| compound | case | theory | remark | initial-state contribution to the tantalum 4f7/2 chemical shift from tantalum with 5 bonded chlorine neighbours in TaCl5 vapour [eV] |
|---|---|---|---|---|
| clean GaN(10-10) | Ta atom (bonded to 5 Cl, and to 2 N of the surface) of intact adsorbed TaCl5, coverage 1.01 per nm² | r2SCAN ΔSCF on r2SCAN+rVV10 geometries | not checked against measurements; partly dissociated, with a bond stretched by over 18%; less sure for a transition metal in a compound | -0.50 |